First-principles data

ordered PbZr₀.₇₅Ti₀.₂₅O₃ (Pm, #6) | hybrid DFT (HSE06) | enthalpy of formation -2.49 eV/atom
MoSc₃O₆ (R3̄, #148) | r²SCAN+U+rVV10 | enthalpy of formation -3.43 eV/atom
MgCe₂Si₂ (P4/mbm, #127) | DFT (r2SCAN) | enthalpy of formation -0.68 eV/atom
Ni₁₆Mg₆Ge₇ (Fm3̄m, #225) | DFT (r2SCAN) | enthalpy of formation -0.36 eV/atom
Mo₄Sr₇O₁₉ (C2/m, #12) | DFT (r2SCAN) | enthalpy of formation -2.81 eV/atom
ZrGa2Al2C4 (P-3m1) | DFT (r2SCAN) | enthalpy of formation -0.12 eV/atom
Sb₄As₂Se₃ (P3̄m1, #164) | rev-vdW-DF2 | enthalpy of formation -0.10 eV/atom
Al₂ScB₆ (Pbam, #55) | DFT (r2SCAN) | enthalpy of formation -0.36 eV/atom
BaHg3Bi2 (P6/mmm) | r²SCAN+rVV10 | enthalpy of formation -0.21 eV/atom
BeY₄Br₅ (C2/m, #12) | r²SCAN+rVV10 | enthalpy of formation -1.49 eV/atom
zircon-type dysprosium vanadate | r²SCAN+rVV10 | enthalpy of formation -3.36 eV/atom
Ru₂NbY (P4/mmm, #123) | DFT (r2SCAN) | enthalpy of formation -0.38 eV/atom